[DD-PBE0 on HSE06 geometries] alpha-GaN, pair made of As substituting for N and F substituting for N (As_N–F_N), charge +1, spin 1/2, about C1 symmetry, nucleus: F with 3 Ga at 1.99 to 2.29 Å, part of the defect, 2.54 Å from the atom with the most spin (remark: this charge is never the stable one): isotropic ¹⁹F hyperfine coupling a = 959 MHz, axial ¹⁹F hyperfine coupling b (A∥ = a + 2b) = 99.8 MHz, net spin on the atom (in its Voronoi cell) = 0.099 electrons
[HSE06] sinoite (Si2N2O), pair made of F substituting for O and P substituting for Si (F_O–P_Si), charge -1, spin 1/2, about C1 symmetry, nucleus: F with 1 Si at 1.59 Å, part of the defect, 3.33 Å from the atom with the most spin (remark: this charge is never the stable one; in a test radical the isotropic part was over 25% off the all-electron value): isotropic ¹⁹F hyperfine coupling a = -0.70 MHz, axial ¹⁹F hyperfine coupling b (A∥ = a + 2b) = 1.03 MHz
[r²SCAN on HSE06 geometries] theta-Al2O3 (space group C2/m), F on O's site next to F on O's site, charge -1, spin 1/2, on the O site with 3 Al at a mean 1.83 Å and the O site with 3 Al at a mean 1.79 Å, about C1 symmetry, nucleus: F with 2 Al at 1.81 to 1.82 Å, part of the defect, 3.0 Å from the atom with the most spin (remark: in a test radical the isotropic part was over 25% off the all-electron value): isotropic ¹⁹F hyperfine coupling a = 34.6 MHz, axial ¹⁹F hyperfine coupling b (A∥ = a + 2b) = 6.97 MHz
[PBEsol on HSE06 geometries] α-quartz SiO2, pair made of S substituting for O and F in an interstitial position (S_O–F_i), charge 0, spin 1/2, about C1 symmetry, nucleus: F with 1 Si at 1.60 Å, part of the defect, 4.23 Å from the atom with the most spin (remark: in a test radical the isotropic part was over 25% off the all-electron value): isotropic ¹⁹F hyperfine coupling a = 2.32 MHz, axial ¹⁹F hyperfine coupling b (A∥ = a + 2b) = 3.89 MHz
[HSE06] ordered Hf0.5Zr0.5O2 (space group #7), pair made of F substituting for O and La substituting for Zr (F_O–La_Zr), polar orthorhombic phase, Hf and Zr in alternate (001) planes, charge +1, spin 1/2, on the O site with 2 Hf and 1 Zr at a mean 2.11 Å, about C1 symmetry, nucleus: F with 2 Hf at 2.11 to 2.19 Å and 1 La at 2.47 Å, part of the defect, 3.42 Å from the atom with the most spin (remark: a lower, rearranged state exists; in a test radical the isotropic part was over 25% off the all-electron value): isotropic ¹⁹F hyperfine coupling a = 0.20 MHz, axial ¹⁹F hyperfine coupling b (A∥ = a + 2b) = 1.29 MHz
[PBEsol on HSE06 geometries] polar orthorhombic HfO2 (space group #29), pair made of F substituting for O and Zr substituting for Hf (F_O–Zr_Hf), charge 0, spin 1/2, on the O site with 3 Hf at a mean 2.10 Å, about C1 symmetry, nucleus: F with 1 Zr at 2.21 Å, 2 Hf at 2.24 to 2.26 Å and 1 O at 2.45 Å, part of the defect, 2.21 Å from the atom with the most spin (remark: the electron may be partly the host's own; in a test radical the isotropic part was over 25% off the all-electron value): isotropic ¹⁹F hyperfine coupling a = -3.08 MHz, axial ¹⁹F hyperfine coupling b (A∥ = a + 2b) = 7.15 MHz
[r²SCAN on HSE06 geometries] alpha-quartz GeO2, pair made of F substituting for O and an O vacancy (F_O–V_O), charge 0, spin 1/2, about C1 symmetry, nucleus: F with 1 Ge at 1.73 Å, part of the defect, 3.17 Å from the atom with the most spin (remark: this charge is never the stable one; in a test radical the isotropic part was over 25% off the all-electron value): isotropic ¹⁹F hyperfine coupling a = 25.3 MHz, axial ¹⁹F hyperfine coupling b (A∥ = a + 2b) = 5.01 MHz
[HSE06] m-ZrO2, pair made of F substituting for O and Ti substituting for Zr (F_O–Ti_Zr), charge 0, spin 1/2, on the O site with 3 Zr at a mean 2.09 Å, about C1 symmetry, nucleus: F with 1 Ti at 2.14 Å and 2 Zr at 2.18 to 2.28 Å, part of the defect, 2.14 Å from the atom with the most spin (remark: in a test radical the isotropic part was over 25% off the all-electron value): isotropic ¹⁹F hyperfine coupling a = -8.01 MHz, axial ¹⁹F hyperfine coupling b (A∥ = a + 2b) = 10.7 MHz